{"formula": "Pt3Sn(111)/rhombohedral trifluoride-structured AlF3(01−12)", "xc": "r2SCAN+rVV10", "remark": "this method failed a lab check: a work of adhesion's change between two substrates", "separation work [J/m2]": 0.36, "metal–substrate work of adhesion W_a (not exceeding 2σ_metal) [J/m2]": 0.36, "Young's contact angle [degrees]": 142}
{"formula": "Co(0001)/Si3N4(10−10) (β-silicon nitride type)", "xc": "r2SCAN+rVV10 with HSE06 band edges", "electron injection barrier [eV]": 3.55}